Crystal & Space group & Functional & Remark & Result \\
\hline
ordered Mg0.25Cd0.5Zn0.25O & Amm2 & r2SCAN+D4 & doubtful: it includes the strain energy of another functional's geometry & formation energy -1.7 eV/atom \\
SrCaAuBi intermetallic & F-43m & BEEF-vdW & - & V/N 31 Å³ per atom \\
In4GaP4As & Imm2 & PET-MAD-S 1.6 (machine-learned potential) & - & V/N 25 Å³ per atom \\
potassium aluminate (KAlO2) & P6_3/mmc & r2SCAN+D3(BJ)-ATM & - & static dielectric constant 9 \\